When titanite-type CaGe2O5 [C2/c, #15] (+1.8% shear strain between [100] and [010]) is calculated with HSE, the mean distance to the nearest neighbour is 1.835 Å, the shortest distance from Ca to its first shell of neighbours is 2.288 Å and the longest distance from Ca to its first shell of neighbours is 2.515 Å.